DFT results

With PBE, we obtain for AlCu (space group Pm-3m) (at 2 GPa) a cell parameter a of 2.976 Å, a crystal density of 5.705 g cm⁻³, an average nearest-neighbor distance of 2.577 Å, a shortest center-to-vertex distance in the Al coordination polyhedron of 2.577 Å and a maximum first-shell Al–neighbour separation r_max of 2.577 Å. Measurements on AlCu (η, C2/m) at ambient pressure find a density of 5.31 g/cm³.
Calculations on W3V2C2N3 (space group No. 6) with LDA yield a cell parameter a of 4.869 Å, a unit cell dimension b of 2.741 Å, a lattice parameter c of 7.444 Å, a crystal density of 12.72 g cm⁻³, an average nearest-neighbor distance of 2.111 Å and an angle between the a and c axes of the conventional cell of 109.0 °.
With r²SCAN, we obtain for Sb2RuFeO6 (space group No. 146) a D(E) averaged from about 0.2 eV below to about 0.2 eV above EF of 0.458 states/eV per atom, a spin polarisation near the Fermi level of 67.63 % and a largest single-site spin moment (m_max) of 3.928 Bohr magnetons.
Calculations on O1-NiO2 (space group P-3m1) (-1.5% biaxial strain in the (0001) plane) with PET-OMAD-S+D3(BJ) (machine-learned potential) yield a strain energy Es of 5.744 meV atom⁻¹ and a mean in-plane stress σ∥ (positive = tensile) of -6.477 GPa.
With GFN1-xTB (tight binding), we obtain for rutile (TiO2) a bulk modulus of 145 GPa. As measured, TiO2 (P42/mnm) has a bulk modulus of 224 GPa (rutile).
Calculations on MoVTi2S8 (space group No. 156) with PBE+D3(BJ) yield a net magnetization of 0.07 μ_B/atom.
Calculations on MoNi (space group No. 221) with r²SCAN yield an atomic volume of 13.1 Å3/atom.
Calculations on Sn2Cu2AuAg3 (space group No. 6) (+3% biaxial strain in the (010) plane) with PBEsol yield a maximum first-shell Ag–neighbour separation r_max of 3.332 Å and an εzz (z normal to the (010) plane) of -3.483 %.